{"formula": "gas-phase ion-pair formation e⁻ + CMe4 → tBu⁺ + CH3⁻ + e⁻", "case": "parent molecule: neopentane", "xc": "ωB97M-V//ωB97X-D3(BJ)", "remark": "not checked against measurements", "thermochemical onset at 0 K [eV]": 10.22}
{"formula": "a-InGaZnO₄ (cooling rate 3 K/ps)", "case": "O atom (neighbours Zn at 1.90 Å (which has 3 O), In at 2.19 Å (5 O), Zn at 2.22 Å (5 O), In at 2.25 Å (6 O); 3.28 Å from the defect) at an O vacancy (charge +1; the missing O was bonded to 2 In, 1 Ga and 1 Zn; nearest metals Zn at 1.8 Å, In at 2.0 Å, Ga at 2.1 Å, In at 3.1 Å and Ga at 3.6 Å)", "xc": "r2SCAN", "remark": "a learned potential made the glass; it may ionize in a larger cell; this form is never the stable one in HSE06", "l = 0 component of the spin population in the atom's PAW augmentation sphere [electrons]": 0.004, "on-site p spin magnetisation within the PAW radius [electrons]": 0.037}
{"formula": "(101) surface of α-cristobalite SiO₂ with a single-silanol density of 4.9 nm⁻²", "case": "etch step (*O)3SiF + H2O(g) + H2O(g) → (*O)2SiF(OH) + *OH + H2O(g) (H2O breaking the Si-O back bond, with a second H2O as the proton's relay), periodic slab with a lateral area of 1.63 nm²", "xc": "RPBE//r2SCAN+rVV10", "remark": "r2SCAN+rVV10 missed its lab check on barriers; a better way to the gas may need less", "ΔE_overall (maximum of later-state minus earlier-state energy, incl. desorption) [eV]": 1.72}
{"formula": "an isolated pair of neutral Be and B atoms", "case": "lowest electronic state found, relative to the separate atoms", "xc": "scalar-relativistic LDA", "remark": "not checked against measurements", "interatomic potential at 0.6 Å [eV]": 45.40, "interatomic potential at 0.7 Å [eV]": 30.54, "interatomic potential at 0.8 Å [eV]": 21.28, "interatomic potential at 0.9 Å [eV]": 14.63, "interatomic potential at 1 Å [eV]": 9.637, "interatomic potential at 1.1 Å [eV]": 5.881}
{"formula": "clean W(110) surface", "case": "reaction Hf(MeCp)2Me(OMe) → C14H19HfO* + H* (by C-H scission; Hf(MeCp)2Me(OMe) = methoxo(methyl)bis(methylcyclopentadienyl)hafnium) at a full inhibitor layer of 3-hexyne (bound by hexyne → C6H9* + ½ H2; 3.4 per nm²), 10 Pa gas pressure, 1.48 nm² cell", "xc": "transition-state theory on r2SCAN+rVV10", "remark": "not checked against measurements; with estimated vibrations", "activation energy of the reaction from the adsorbed state, from the local Arrhenius slope at 250 °C [eV]": 1.72, "log10 A (s⁻¹), reaction from the adsorbed state, 250 °C": 10.7, "log10 of the surface reaction rate constant relative to the adsorbed state, k in s⁻¹, T = 250 °C": -5.9, "lg of the reactive collision probability at the surface at 250 °C": -18.6}
{"formula": "gaseous ZrOBr", "case": "name: bromooxozirconium", "xc": "ωB97M-V//ωB97X-D3(BJ)", "Zr 4d contribution to the orbital from which the electron is removed in vertical ionisation [%]": 47, "Zr 5s contribution to the orbital from which the electron is removed in vertical ionisation [%]": 45, "vacated-MO fraction outside the free atoms' occupied AO shells (vertical ionization) [%]": 6, "root-mean-square (RMS) radius of the orbital from which the electron is removed in vertical ionization [Å]": 1.8}
{"formula": "elementary step Al(CH₃)₃* + TiCl₄* → Al(CH₃)₃Cl* + TiCl₃* on the Al-terminated (110) surface of γ-TiAl", "xc": "optB88-vdW//rev-vdW-DF2", "remark": "the same calculation in rev-vdW-DF2 missed its lab check; only an estimate, as no saddle converged; further bonds break past the saddle", "activation barrier from reactants adsorbed at infinite separation [eV]": 1.32}
{"formula": "Ti", "sg": "P6₃/mmc", "case": "point defect V(Ti)×", "xc": "PBEsol on r2SCAN geometries", "remark": "not checked against measurements", "defect formation energy, ΔE_f [eV]": 2.22}
{"formula": "gas-phase reaction InCl2(OtBu) → InCl2(OH) + Me2C=CH2", "xc": "transition-state theory on CCSD(T)//PBE0-D3(BJ)", "remark": "not checked against measurements", "log10 of the high-pressure-limit unimolecular rate constant k∞ in s⁻¹ at 200 °C": -12.3, "log10 of the high-pressure-limit unimolecular rate constant k∞ in s⁻¹ at 300 °C": -7.6, "log10 of the high-pressure-limit unimolecular rate constant k∞ in s⁻¹ at 400 °C": -4.3}
{"formula": "3C-SiC:Sb (F-43m, [Sb] = 3.0×10²¹ cm⁻³, 6.25% of Si sites)", "case": "without spin-orbit coupling, periodic arrangement of neutral dopant atoms, undoped bulk r2SCAN cell dimensions", "xc": "LAK on r2SCAN geometries", "remark": "not checked against measurements", "electron Fermi energy referenced to the conduction band edge [eV]": 0.930}
{"formula": "In-Ga-Zn oxide (amorphous, 3:1:2 metal atomic ratio)", "case": "O atom (bonded to 2 In and 2 Zn; 3.19 Å from the defect) at an O vacancy holding one H (charge +1; as H on metal; the missing O was bonded to 3 In; nearest metals In at 2.0 Å, In at 2.3 Å, In at 2.5 Å, Zn at 3.6 Å and In at 3.7 Å)", "xc": "r2SCAN", "remark": "not checked against measurements; a learned potential made the glass; without the cell's charged background, about 0.2 eV higher per unit of positive charge; with the core hole its sign may differ", "O 1s BE shift (initial state only) vs. mean O BE of the defect-free film [eV]": 0.13, "initial-state chemical shift of the O 1s XPS binding energy from the same atom's defect-free value [eV]": 0.16}
{"formula": "SiH3I adsorbed on Cu(111)", "xc": "detailed balance with unit sticking on rev-vdW-DF2", "remark": "this method missed its lab check on binding energies", "desorption rate constant at 200 °C, log10(k/s⁻¹)": 9.5, "desorption rate constant at 300 °C, log10(k/s⁻¹)": 10.7, "desorption rate constant at 400 °C, log10(k/s⁻¹)": 11.5}
{"formula": "an O vacancy in a stack of amorphous HfO2 between TaN(001) electrodes", "case": "3.8 Å from the electrode's outer plane at interface 1, in the amorphous HfO2, at a site bonded to 3 Hf, 8.0×10¹³ per cm²", "xc": "LAK", "remark": "one site in one model", "electrons donated by the defect to the electrode (Bader)": 0.01}
{"formula": "gas-phase reaction Al(CH2CHCH2)(C2H5)2 → AlH(CH2CHCH2)(C2H5) + C2H4", "xc": "transition-state theory on ωB97M(2)//PBE0-D3(BJ) with Lindemann falloff", "remark": "the same calculation in ωB97M-V missed its lab check on main-group rates; a bond opens before this saddle, over an unknown barrier", "upper-limit log10 k (k in s⁻¹) at 300 °C with 100 Pa of N₂ as bath gas": 0.2}
{"formula": "In-Ga-Zn oxide (amorphous, 5:1:6 metal atomic ratio)", "case": "In atom (neighbours O at 2.09, 2.14, 2.19, 2.22, 2.23 and 2.25 Å; nearest metal Zn at 3.00 Å; 5.55 Å from the defect) at an O vacancy (charge +1; the missing O was bonded to 2 In and 2 Zn; nearest metals Zn at 2.0 Å, In at 2.0 Å, In at 2.1 Å, Zn at 2.2 Å and Zn at 3.1 Å)", "xc": "LAK on r2SCAN geometries", "remark": "not checked against measurements; a learned potential made the glass; it may ionize in a larger cell; the isotropic part lacks core polarization; this form is never the stable one in HSE06", "¹¹⁵In isotropic hyperfine coupling constant [MHz]": 50.7, "principal value of A(¹¹⁵In) with the smallest magnitude [MHz]": 49.4, "intermediate-magnitude principal value of the ¹¹⁵In hyperfine tensor [MHz]": 49.5, "principal value of A(¹¹⁵In) with the largest magnitude [MHz]": 53.2}
{"formula": "amorphous In-Zn oxide (In:Zn = 1:2)", "case": "In atom (bonded to 6 O; 2.81 Å from the defect) at an O vacancy holding two H (charge +2; as one H on metal and a hydroxyl; the missing O was bonded to 2 In and 2 Zn; nearest metals Zn at 2.0 Å, In at 2.1 Å, In at 2.6 Å, Zn at 3.0 Å and Zn at 3.0 Å)", "xc": "HSE06 on r2SCAN geometries", "remark": "such values missed their lab check, which had only other elements; a learned potential made the glass", "¹¹⁵In quadrupole coupling C_Q (eQV_zz/h) [MHz]": -300}